With GGA-PBEsol, we obtain for Hf6SiBi2 (P31m) a density of states within about 0.4 eV of the Fermi level of 0.593 states/eV per atom. With vdW-DF-cx, we obtain for the Al_W defect in W2B (I4/mcm) (sublattice concentration 1/16) a density of states within about 0.4 eV of the Fermi level of 0.483 states/eV per atom. With BEEF-vdW, we obtain for the neutral V_Cu defect in Ta3Ru4Cu (Pmmm) (supercell size: 32 atoms) a density of states within about 0.4 eV of the Fermi level of 0.440 states/eV per atom. Calculations on Ag3Cu (P4/mmm) with vdW-DF3-opt2 (remark: doubtful) yield a density of states within about 0.4 eV of the Fermi level of 0.299 states/eV per atom. Calculations on La6Sb2AsTe3 (P-1) with HSE yield a density of states within about 0.4 eV of the Fermi level of 0.348 states/eV per atom. Calculations on Nb substituting for Ti in Zr5Ti2N7 (I4/mmm) (10% Nb) with r2SCAN+SOC yield a density of states within about 0.4 eV of the Fermi level of 0.389 states/eV per atom. With HSE12, we obtain for Hf4NO (P-1) a density of states within about 0.4 eV of the Fermi level of 0.299 states/eV per atom. With r²SCAN, we obtain for the Se_Te defect (site 1 of 2) in Sc4SiTe3 (I4/mmm) (sublattice concentration 1/15) a density of states within about 0.4 eV of the Fermi level of 0.453 states/eV per atom. With GGA-PBEsol, we obtain for the Sc_Ti defect in TiV5Pd2 (P-4m2) (sublattice concentration 1/4) a density of states within about 0.4 eV of the Fermi level of 1.170 states/eV per atom. Calculations on the neutral V_Cl defect (site 2 of 3) in ordered RuCl2.5I0.5 (Amm2) (supercell size: 32 atoms) with r2SCAN+SOC yield a density of states within about 0.4 eV of the Fermi level of 0.660 states/eV per atom. With HSE, we obtain for the Pt_Rh defect (9-fold site) in YRh4Ga6 (P-6m2) (sublattice concentration 1/12) a density of states within about 0.4 eV of the Fermi level of 0.295 states/eV per atom. With r2SCAN+rVV10, we obtain for NbRhNi2 (Pmmn) a density of states within about 0.4 eV of the Fermi level of 0.614 states/eV per atom. Calculations on L21 ScNi2Ga with optPBE-vdW yield a density of states within about 0.4 eV of the Fermi level of 0.675 states/eV per atom. Calculations on the Si_Ga defect (7-fold site) in Ba4Ga2O (P21/m) (sublattice concentration 1/8) with GGA-PBEsol yield a density of states within about 0.4 eV of the Fermi level of 0.738 states/eV per atom. Calculations on the Fe_Ni defect in Pt3Ni2CuAl6 (P2/m) (sublattice concentration 1/4) with GGA-PBEsol yield a density of states within about 0.4 eV of the Fermi level of 0.390 states/eV per atom, a spin polarisation near the Fermi level of -2.23 % and a largest spin moment on one atom of 0.971 μB. With GGA-PBEsol, we obtain for Ag substituting for Mg in AlB2-type MgB2 (P6/mmm) (1 in 24) a density of states within about 0.4 eV of the Fermi level of 0.220 states/eV per atom.